| Formula | Symmetry | Theory | Average volume per atom [Å³/atom] |
|---|---|---|---|
| Mg3Tl2Te4 | Pm | r2SCAN+rVV10 | 34.2 |
| TlScLi2 | Fm-3m | DFT (r2SCAN) | 17.8 |